First-principles data

DFT (PBE) run on AlGa₃P₃Sb (Amm2, #38) finished: K0 = 65 GPa
DFT (r2SCAN) run on cubic perovskite potassium magnesium fluoride finished: K0 = 81 GPa; vs lab value: bulk modulus 75 GPa (cubic perovskite, adiabatic)
DFT (PBE) run on LiZnP (lithium zinc phosphide) (F4̄3m, #216) finished: K0 = 64 GPa
PET-OMat-S (machine-learned potential) run on IrCuNiAl3 (P4mm) finished: K0 = 160 GPa
r²SCAN+D3(BJ)-ATM run on Ga₂AsSb (P3m1, #156) finished: K0 = 62 GPa
DFT (PBEsol) run on AlTaC2 (P4/mmm) finished: K0 = 272 GPa
DFT (PBE) run on Ga₂PAs (P4̄m2, #115), on the lattice of Al2PAs finished: K0 = 70 GPa
PET-OMat-S+D3(BJ) (machine-learned potential) run on Al4Se3S (P3m1) finished: K0 = 30 GPa
PBE+D3(BJ) run on In₂TeSe (R3m, #160) finished: K0 = 25 GPa
PET-OMAD-S (machine-learned potential) run on Sc₃Ge₂Cl (P3̄m1, #164) finished: K0 = 48 GPa
DFT (PBEsol) run on HgCd₂BeTe₄ (Pmm2, #25) finished: K0 = 45 GPa
SevenNet-0 (machine-learned potential) run on NbTa₂N₃ (P3, #143) finished: K0 = 292 GPa